First-principles data

PtGaF6 in C2/m was studied in rVV10, where its formation enthalpy equals -1.85 eV/atom.
Within SOGGA11, MgScCuSn in F-43m is found to have a formation enthalpy of -0.38 eV/atom.
Within RPA@PBEsol, B2 TiRh (remark: doubtful: it includes the strain energy of another functional's geometry) is found to have a formation enthalpy of -0.73 eV/atom. In the lab, TiRh (phase not stated) shows a formation enthalpy of -0.741 eV/atom (calorimetry at 1400 K, high-temperature mixing calorimetry).
Within optB88-vdW, Y3LuSb2Te2 in Cm (remark: doubtful: it includes the strain energy of another functional's geometry) is found to have a formation enthalpy of -1.29 eV/atom.
Within SOGGA11, ScGaTe3 in Cmc2_1 (remark: doubtful: it includes the strain energy of another functional's geometry) is found to have a formation enthalpy of -0.80 eV/atom.
Within OFR2, CaIrGaZn in R3m (remark: doubtful: it includes the strain energy of another functional's geometry) is found to have a formation enthalpy of -0.41 eV/atom.
Within PET-OMat-S (machine-learned potential), K2LiScI6 in I4/m is found to have a formation enthalpy of -1.44 eV/atom.
Li2TeF6 in P-31m was studied in AM05, where its formation enthalpy equals -2.44 eV/atom.
Within r2SCAN, LaPt2Zn2 in P4/mmm is found to have a formation enthalpy of -0.89 eV/atom.
W4Si7Ge in Imm2 was studied in HSE06, where its formation enthalpy equals -0.31 eV/atom.
C5Ge3Si2 in R3m was studied in AM05 (remark: doubtful: it includes the strain energy of another functional's geometry), where its formation enthalpy equals 0.47 eV/atom.
Within r2SCAN+rVV10, Na2RuCl6 in R-3 is found to have a formation enthalpy of -1.38 eV/atom.
Within SevenNet-0 (machine-learned potential), Cs2AuBr in R-3m is found to have a formation enthalpy of -1.12 eV/atom.
Within HSE06, TiNbGe in Ima2 (remark: doubtful: it includes the strain energy of another functional's geometry) is found to have a formation enthalpy of -0.59 eV/atom.
Mg2PtAg in Pmmm was studied in optB88-vdW, where its formation enthalpy equals -0.61 eV/atom.
Within r2SCAN, GaAl5P5As in Cm is found to have a formation enthalpy of -0.69 eV/atom.
ScInSb2Te6 in R3m was studied in rSCAN (remark: doubtful: it includes the strain energy of another functional's geometry), where its formation enthalpy equals -0.49 eV/atom.
HfSi2GeSe8 in Cmm2 was studied in HSE06, where its formation enthalpy equals -0.31 eV/atom.
Within r2SCAN, Sr2Zn2In2Al3Ga in C2 is found to have a formation enthalpy of -0.34 eV/atom.
Ba2SrSc in Pmmm was studied in r2SCAN, where its formation enthalpy equals 0.32 eV/atom.
Within RPA@r2SCAN, VIrAl2 in P4/mmm is found to have a formation enthalpy of -0.51 eV/atom.
Within LDA, W2Zr2S7Se in P3m1 (remark: doubtful: it includes the strain energy of another functional's geometry) is found to have a formation enthalpy of -1.13 eV/atom.
Within r2SCAN-L, VPd2Zn in P4/mmm is found to have a formation enthalpy of -0.33 eV/atom.
Pt5SnSi in P4/mmm was studied in HSE06, where its formation enthalpy equals -0.72 eV/atom.